{"compound": "clean (110) facet of W", "system": "reaction HfCp2Me2 → Hf(C5H5)2Me* + Me* (HfCp2Me2 = bis(cyclopentadienyl)dimethylhafnium) at a full inhibitor layer of ethanol (bound by EtOH → C2H5O* + ½ H2; 6.7 per nm²), less one molecule per cell,, 1.48 nm² supercell, gas pressure 10 Pa", "method": "transition-state theory on r2SCAN+rVV10", "remark": "not checked against measurements; a product has no bond to the surface, and might desorb; an unconfirmed saddle; the reference layer relaxed to a lower form; with estimated vibrations", "decadic logarithm of the reverse reaction rate constant, k in s⁻¹, at 250 °C": 0.4}
{"compound": "a-SiO2 with a surface OH coverage of 4.1 per nm²", "system": "reaction O-H* + SiHCl3 → O-SiHCl2* + HCl, 1.45 nm² supercell, gas pressure 10 Pa", "method": "transition-state theory on optB88-vdW//r2SCAN+rVV10", "remark": "r2SCAN+rVV10 missed its lab check on sticking probabilities; one patch of a glass that a learned potential made; the reference surface relaxed to a lower form; the slab has a lower form", "decadic logarithm of the reverse reaction rate constant, k in s⁻¹, at 250 °C": 2.2, "log10 of the reaction probability at 250 °C": -7.1}
{"compound": "clean (0001) facet of Ru", "system": "reaction C4H7O* + H2O → butanal + OH* at a full inhibitor layer of butanal (bound by butanal → C4H7O* + ½ H2; 3.8 per nm²), 1.57 nm² supercell, gas pressure 10 Pa", "method": "transition-state theory on rev-vdW-DF2//r2SCAN+rVV10", "remark": "r2SCAN+rVV10 missed its lab check on layers' densities and losses", "decadic logarithm of the reverse reaction rate constant, k in s⁻¹, at 250 °C": 11.8, "log10 of the reaction probability at 250 °C": -5.5}
{"compound": "clean (110) facet of Mo", "system": "reaction [C4H9S]* + TaCl5 → Cl* + [C4H9S]TaCl4* at a full inhibitor layer of butanethiol (bound by BuSH → C4H9S* + ½ H2; 5.9 per nm²), less one molecule per cell,, 1.54 nm² supercell, gas pressure 10 Pa", "method": "transition-state theory on optB88-vdW//r2SCAN+rVV10", "remark": "not checked against measurements; from a constrained structure, not a true saddle; other bonds change too; the top may be a constrained point on the way into the layer; with estimated vibrations", "decadic logarithm of the reverse reaction rate constant, k in s⁻¹, at 400 °C": -4.3}
{"compound": "a-Al2O3 with a surface OH coverage of 7.2 per nm²", "system": "reaction [C6H5N]H* + Mo(NtBu)2(NMe2)2 → [C6H5N]Mo(NtBu)2(NMe2)* + HNMe2 (Mo(NtBu)2(NMe2)2 = bis(tert-butylimido)bis(dimethylamido)molybdenum) at a full inhibitor layer of aniline (bound by aniline + OH* → C6H6N* + H2O; 4.5 per nm²), less one molecule per cell,, 1.11 nm² supercell, gas pressure 10 Pa", "method": "transition-state theory on HSE06-D3(BJ)//r2SCAN+rVV10", "remark": "not checked against measurements; one patch of a glass that a learned potential made; the slab has a lower form; with estimated vibrations", "decadic logarithm of the reverse reaction rate constant, k in s⁻¹, at 250 °C": 9.7, "log10 of the reaction probability at 250 °C": -28.6}
{"compound": "a-HfO2 with a surface OH coverage of 6.7 per nm²", "system": "reaction O-H* + HfI4 → O-HfI3* + HI at a full inhibitor layer of bis(dimethylamino)dimethylsilane (bound by SiMe2(NMe2)2 + H* → SiC4H12N* + C2H7N; 1.7 per nm²), less one molecule per cell,, 1.19 nm² supercell, gas pressure 10 Pa", "method": "transition-state theory on ωB97M-V//r2SCAN+rVV10", "remark": "not checked against measurements; from a constrained structure, not a true saddle; one patch of a glass that a learned potential made; other bonds change too; the top may be a constrained point on the way into the layer; with estimated vibrations", "decadic logarithm of the reverse reaction rate constant, k in s⁻¹, at 250 °C": 0.9}
{"compound": "Cu2O(100) with a bridging OH density of 5.6 nm⁻², as a model of the native oxide on Cu", "system": "reaction O-H* + RuO4 → O-RuO3(OH)*, 1.43 nm² supercell, gas pressure 10 Pa", "method": "transition-state theory on HSE06-D3(BJ)//r2SCAN+rVV10", "remark": "r2SCAN+rVV10 missed its lab check on sticking probabilities; a lower path may exist; a structure isn't fully relaxed; the path was followed in a higher electronic state", "decadic logarithm of the reverse reaction rate constant, k in s⁻¹, at 250 °C": 4.5}
{"compound": "bare TiN(100)", "system": "reaction Mo(PhEt)2 → Mo(PhEt)* + PhEt* (Mo(PhEt)2 = bis(ethylbenzene)molybdenum) at a full inhibitor layer of bis(dimethylamino)dimethylsilane (bound by SiMe2(NMe2)2 → SiC4H12N* + C2H6N*; 1.1 per nm²), less one molecule per cell,, 1.78 nm² cell, gas at 10 Pa", "method": "transition-state theory on r2SCAN+rVV10", "remark": "not checked against measurements; from a constrained structure, not a true saddle; with estimated vibrations", "decadic logarithm of the reverse reaction rate constant, k in s⁻¹, at 250 °C": 2.0}